Calculated properties

gaseous AlMe(OMe)2, name: dimethoxo(methyl)aluminium / binary-encounter-Bethe (BEB) theory on Hartree-Fock orbitals with an ωB97M-V threshold (remark: not checked against measurements) / peak value of the total electron ionisation cross-section Q$_{ion}$ 14.4 Å² / E(σ$_{max}$) for electron-impact ionization 79 eV
clean Mo(110) surface, C atom (bonded to 2 H, C and S) of intact adsorbed EtSH, areal coverage of 0.89 per square nanometer / r²SCAN+rVV10 (remark: at best metastable, as a reacted form is lower) / minimum C–H bond length 1.09 Å / longest C–H bond length 1.10 Å / bond length d(C-C) 1.51 Å / C–S bond length 1.84 Å / height relative to the topmost heavy atom of the surface before adsorption 3.3 Å
gas-phase reaction SiMe4 + NH3 → SiMe3(NH2) + CH4 / transition-state theory on PBE0-D3(BJ) (remark: not checked against measurements; the barrier from the reactants' complex may be much higher) / log10(k$_{obs}$/s⁻¹) under pseudo-first-order conditions, 100 Pa co-reactant, 200 °C -19.6 / log10(k$_{obs}$/s⁻¹) under pseudo-first-order conditions, 100 Pa co-reactant, 300 °C -15.5 / log10(k$_{obs}$/s⁻¹) under pseudo-first-order conditions, 100 Pa co-reactant, 400 °C -12.7
Si-Si bond cleavage in SiH(SiH$_3$)$_2$-SiH$_3$ (a cluster model of silicon) by OH⁻ in aqueous solution, plus 3 explicit H2O, etchant conc. 1 M, proceeding associatively / ωB97M-V/C-PCM//B3LYP-D4 (remark: this method missed its lab check) / ΔG‡ at 25 °C (maximum rise in G from the reactants or any prior minimum) 57.4 kJ mol⁻¹ / lg(k/s⁻¹) per bond from Eyring theory at 25 °C and c(etchant) = 1 mol/L 2.7
gaseous InCl2(PH3), name: dichloro(phosphine)indium / CCSD(T)//ωB97X-D3(BJ) (remark: not checked against measurements) / first vertical ionization energy 8.11 eV / first adiabatic ionization energy 6.98 eV / vertical electron affinity (VEA) 2.16 eV / adiabatic EA 3.07 eV / first VDE of the corresponding monoanion 3.77 eV
one Li atom on free-standing pristine monolayer 1T-HfS2 / RPBE on r²SCAN+rVV10 geometries (remark: not checked against measurements; may not be converged) / through-sheet diffusion barrier from where the atom lands 3.64 eV
tetragonal Au$_2$Be intermetallic (I4/mmm) / PBEsol / cell parameter a 2.899 Å / unit cell dimension c 9.995 Å
CH3CH adsorbed on Si/Ti-terminated Ti5Si3(0001) / RPBE//rev-vdW-DF2 (remark: the same calculation in rev-vdW-DF2 missed its lab check; its magnetic state may differ from rev-vdW-DF2's; the program warned about an electronic state) / reaction energy of formation from gaseous CH$_4$ and gaseous H$_2$ 1.36 eV
polar Pca2₁ phase of HfO$_2$ with 3.12 cat.% Sr and compensating vacancies on 1.56% of O sites, (001) film, biaxial strain ε = -3%, one quasi-random cation arrangement in a Hf$_{31}$SrO$_{63}$ cell / LDA (remark: not checked against measurements) / average low-frequency dielectric constant at constant strain 19.6 / static relative permittivity ε$_r$ along the film normal at constant strain 21.2 / ε$_∞$ (mean) 5.14 / clamped static relative permittivity along a (long axis) 17.4 / strain-clamped static dielectric constant ε$_{bb}$ 20.3 / static dielectric constant along the polar c axis at fixed strain 21.2
the gas-phase oxidative addition Ir(Me-amd)(CO)2 + SiH4 → IrH(Me-amd)(SiH3)(CO)2, Me-amd: N,N'-dimethylacetamidinate / r²SCAN-D4//ωB97X-D3(BJ) (remark: the same calculation in ωB97M-V missed its lab check on transition metals' reaction enthalpies) / enthalpy change of the reaction at 298 K -55.4 kJ mol⁻¹
bixbyite In$_2$O$_3$, H–vacancy complex ($\mathrm{H_{i}}$–$\mathrm{V_{O}}$), overall spin moment 1 μB when the defect charge is +2, 0 μB when it is +1, metastable arrangement when it is +1 / r²SCAN (remark: one charge is never the lowest (negative U); the pair isn't bound at some charges; the host also self-traps holes; such energies were too low in their lab check) / vertical luminescence energy for valence-band hole capture, initial defect charge +1 1.24 eV
a-InGaZnO (In:Ga:Zn = 1:3:6) with one O atom replaced by Cl, charge +1, as a chloride ion, with Cl bonded to Zn at 2.32 Å, Ga at 2.34 Å, Zn at 2.35 Å, Zn at 2.61 Å / r²SCAN (remark: a learned potential made the glass) / maximum harmonic wavenumber ν̃_max of the defect atoms, host held fixed 293 cm^-1 / net charge on that Cl (Bader partitioning) -0.63 e
the gas-phase dissociative electron attachment e⁻ + TaCl2Br2 → TaCl2Br⁻ + Br / B2GP-PLYP-D3(BJ)//ωB97X-D3(BJ) (remark: not checked against measurements) / thermodynamic threshold (T = 0 K) 2.49 eV
H-terminated Si(100)-(2×1) (one H per dimer atom), band of the antisymmetric C-H stretch of CH3 bonded to N (the higher in wavenumber of 2 such; 3 modes per cell) at the reacting site after the step Si-H* + HfCp(NMe2)3 → Si-Hf(C5H5)(NMe2)2* + HNMe2, cell covering 1.2 square nanometres / r²SCAN+rVV10 (remark: not checked against measurements; this method's intensities are noisy on Si and Ge, and weak ones by twofold or more; the product may have lower forms) / integrated IR absorption intensity per cell, polarised along the surface normal 3.8 km/mol
clean monoclinic HfO$_2$($\bar{1}$11) slab, F atom (bonded to 3 Hf of the surface) of reacted ClF3 (split into ClF (on O) and 2 × F (on Hf)), areal coverage of 0.76 per square nanometer / HSE06 ΔSCF on r²SCAN+rVV10 geometries (remark: its lab check passed, but had no case like this; other products may be lower) / binding energy E$_b$ of the fluorine 1s level with respect to the vacuum level of the surface without adsorbates (calibrated to one measured line) 690.69 eV
an isolated pair of neutral H and I atoms, lowest electronic state found, head-on collision, by centre-of-mass energy / scalar-relativistic MP2 (remark: not checked against measurements) / minimum interatomic separation R$_{min}$ in a collision at 1000 eV 0.2083 Å / minimum interatomic separation R$_{min}$ in a collision at 3000 eV 0.1112 Å
Ge vacancy (V_Ge) near the interface of a coherent Si$_{0.75}$Ge$_{0.25}$ film on Si(001), Si$_{0.75}$Ge$_{0.25}$ side of interface 1, d = 7.6 Å, NN = 2 Ge + 2 Si / HSE06 (remark: one site in one model; one charge is only metastable; this method missed its lab check) / vertical trap level above E$_V$ of Si$_{0.75}$Ge$_{0.25}$, charge state +1 → 0 0.06 eV / E(q = 0, geometry of q = +1) − E(q = 0, relaxed geometry) 0.17 eV / ΔQ between the relaxed geometries of charge states +1 and 0 4.9 amu^½ Å
cubic lead telluride PbTe (Fm$\bar{3}$m), (110) face, 16.2 Å slab, relaxed in the 1×1 cell, cut between atomic planes 2.31 Å apart, with Pb and Te outermost on both sides, on one of the slab's two faces, for the outermost Pb atom / r²SCAN / z − z$_{bulk}$ (z along the outward surface normal) 0.56 Å / in-plane displacement from the bulk position 2.42 Å / QTAIM atomic charge 0.66 e / closest Pb-Te contact 3.053 Å
CH$_3$N(CH$_3$)CHO* dissociation to CH$_3$N(CH)CH$_3$* + O* at the (111) surface of copper / rev-vdW-DF2 (remark: not checked against measurements) / ΔE$_r$ (each adsorbed species calculated separately) 1.34 eV
(Co_WV_Se) pair in suspended monolayer 2H-WSe$_2$ / HSE06 (remark: a charge is only barely stable) / most stable charge state for E$_F$ at midgap 0.00 e / upper end of the range of stable charges 1 e / lowest thermodynamically stable charge state -2 e
Si$_{0.5}$Ge$_{0.5}$(100)-(2×1) with one H per dimer atom, after taking up 3.3 HCl per nm², simulation cell with a 1.23 nm² cross-section parallel to the surface / r²SCAN+rVV10 (remark: a rebuilt layer, which a real surface needn't reach; one random arrangement of the alloy) / q_Si from Bader analysis before modification, averaged over surface Si that will bond to 1 added H 0.47 e / post-modification mean Bader charge of surface Si bound to 1 added H 1.16 e / mean bond distance ⟨r⟩ before surface treatment for the surviving backbonds to Ge and Si of a surface Si atom to which the treatment attaches 1 H 2.381 Å / average length of intact back bonds to Ge and Si after modification, for surface Si bonded to 1 added H 2.369 Å
dissociative electron attachment to gas-phase MoHF yielding F⁻ and MoH / PBE0-D3(BJ)//ωB97X-D3(BJ) (remark: not checked against measurements) / thermodynamic threshold (T = 0 K) 1.67 eV
amorphous In-Ga oxide (In:Ga = 1:5), Ga atom (bonded to 5 O; 3.42 Å from the defect) at an O vacancy holding two H (charge +2; as one H on metal and a hydroxyl; the missing O was bonded to 3 Ga; nearest metals Ga at 2.0 Å, Ga at 2.2 Å, Ga at 2.6 Å, Ga at 3.2 Å and Ga at 3.4 Å) / LAK on r²SCAN geometries (remark: such values missed their lab check; a learned potential made the glass) / ⁷¹Ga quadrupolar coupling constant C_Q 10.9 MHz
the reaction TiHCl* → TiCl* + H* on N/Ti-terminated TiN(100) / harmonic transition-state theory on r²SCAN+rVV10//rev-vdW-DF2 (remark: the same calculation in rev-vdW-DF2 missed its lab check on barriers; the saddle has no imaginary mode on a rigid slab) / log10 k$_{fwd}$ (s⁻¹) at 200 °C -3.6 / log10 k$_{fwd}$ (s⁻¹) at 300 °C -0.7 / log10 k$_{fwd}$ (s⁻¹) at 400 °C 1.3 / log10 of the reverse rate coefficient in s⁻¹ per surface site at 300 °C, for unit coverages of the reacting species 9.3
homogeneous gas reaction BCl$_3$ + SiCl$_2$ → BCl$_2$SiCl$_3$ (bond insertion) / PBE0-D3(BJ)//ωB97X-D3(BJ) / enthalpy change of the reaction at 298 K -154.7 kJ mol⁻¹
gas-phase reaction TiCl3(NCO) → TiCl3 + NCO / a collision-limit estimate on ωB97M-V//PBE0-D3(BJ) (remark: not checked against measurements; unsure, as CCSD(T) disagrees) / common logarithm of an upper bound on the high-pressure-limit rate constant in s⁻¹ at 200 °C -21.3 / common logarithm of an upper bound on the high-pressure-limit rate constant in s⁻¹ at 300 °C -14.4 / common logarithm of an upper bound on the high-pressure-limit rate constant in s⁻¹ at 400 °C -9.5
amorphous HfO$_2$ sandwiched between TiN(001) electrodes, mean line of the regular Ti atoms inside the electrode in a stack / PBEsol ΔSCF on r²SCAN geometries (remark: one small model of the interface; the stack has a lower, rebuilt form) / Ti 2p3/2 BE (vs. E$_F$, calibrated to one measured line) 455.61 eV
SiBrI adsorbate on the silicon-terminated (112) face of tetragonal-phase WSi$_2$ / RPBE//rev-vdW-DF2 (remark: the same calculation in rev-vdW-DF2 missed its lab check) / formation energy (gas-phase reference states: HBr, SiH$_4$, HI, H$_2$) -1.58 eV
lone gold atom on a free-standing one-layer 1T-SnS$_2$ membrane with one missing S atom in the top face / r²SCAN+rVV10 (remark: this method missed its lab check) / E$_{sheet}$ + E$_{free}$ atom − E$_{sheet}$+atom at the most stable site 3.31 eV / transition-state energy for penetration relative to the free atom -1.73 eV / relative energy of the deepest site (zero: Au atom in its bulk) 0.51 eV / energy change on moving one Au atom from the bulk to the transition state for crossing the sheet 2.08 eV / energy relative to an adatom on the pristine sheet at its deepest site -1.42 eV / energy difference between the penetration transition state and an adatom on the pristine sheet, positive if the transition state is higher 0.16 eV
single Mn atom adsorbed on Ru(0001) / RPBE (remark: the same calculation in r2SCAN+rVV10 missed its lab check on metal adatoms) / energy of adsorption from the free atom (negative for stable adsorption) -3.055 eV
L12 Al3Sc (Pm-3m) / TASK (remark: not checked against measurements) / spin-summed Fermi surface area 22.7 Å⁻² / ⟨v$_F$⟩ 10.2 ×10⁵ m/s / N(E$_F$) 0.265 states/(eV atom)
3C polytype of SiC (F-43m) with aluminum substituting for 3.7% of the silicon at a dopant density of 1.8×10²¹ cm⁻³, neutral dopants on a regular lattice, r2SCAN cell of the dopant-free crystal / r²SCAN (remark: not checked against measurements) / mean linear strain ε$_{lin}$ if the fixed-cell constraint were released 0.209 % / dopant-induced linear strain normalized to dopant density 1.16 Å^3 / theoretical strain-only band gap change ΔE$_g$ on doping 0.004 eV